Simulation summary

* 0.5 ML O(3-fold hollow)/Mo(110)-(2×1), Cl atom (bonded to Si, and to Mo of the surface) of intact adsorbed SiMe3Cl, coverage 0.89 per nm²: RPBE ΔSCF on r2SCAN+rVV10 geometries (remark: not checked against measurements; at best metastable, as a reacted form is lower) core-level Cl 2p3/2 binding-energy shift (relative to Cl bonded to Si in gaseous SiMe3Cl, after adding the adsorbate-free surface's work function) -0.63 eV
* non-polar orthorhombic (Pbcn) HfO2 with Y on 6.25% of the cation sites and compensating vacancies on 1.56% of the O sites, stress-free, one quasi-random Hf30Y2O63 cell: DFT (PBEsol) (remark: not checked against measurements) calculated band gap (counting any defect levels) 3.56 eV
* H_i defect in amorphous In-Ga-Zn oxide, cation ratio In:Ga:Zn = 1:2:1, 32 sampled sites that can trap electrons, Fermi level at the conduction band minimum: HISS (remark: a learned potential made the glass) share of sites whose stable charge is +1 81 %, share of sites whose stable charge is -1 19 %
* one Zr atom on free-standing monolayer 1H-NbS2 with two S vacancies, one in each face and as close as they can be, where it lands, in a periodic sheet of 46 atoms: rev-vdW-DF2 work function (on the atom's side) 5.36 eV
* wurtzite GaN (space group P63mc), Ga on N's site, in its lowest form at each charge: hybrid DFT (HSE06) (remark: not checked against measurements) lowest principal value of the elastic dipole (positive if it expands the crystal) (charge +1, Fermi level at the valence band top) 21.6 eV, middle principal value of the elastic dipole (positive if it expands the crystal) (charge +1, Fermi level at the valence band top) 22.9 eV, highest principal value of the elastic dipole (positive if it expands the crystal) (charge +1, Fermi level at the valence band top) 22.9 eV
* Si-Si bond oxidation step in aqueous H2O2 for SiH2-Si on a (100)-like edge of a ten-atom cage cluster cut from bulk Si and terminated with H, 3 further explicit waters, etchant at 1 mol/L, multistep oxidation: ωB97M-V/C-PCM//B3LYP-D4 (remark: this method missed its lab check; the change with temperature is unreliable; a lower path may exist) log10 of the Eyring rate per bond in s⁻¹ (80 °C, 1 mol/L of etchant) -9.7
* gaseous Mn(EtCp)2, name: bis(ethylcyclopentadienyl)manganese: ωB97M-V//ωB97X-D3(BJ) (remark: not checked against measurements) anion vertical detachment energy 0.53 eV
* t-phase (P42/nmc) Hf0.5Zr0.5O2 with an uncompensated O-vacancy concentration of 3.12% of O sites, stress-free, one quasi-random Hf16Zr16O62 cell: DFT (PBEsol) (remark: not checked against measurements) mean optical permittivity 5.90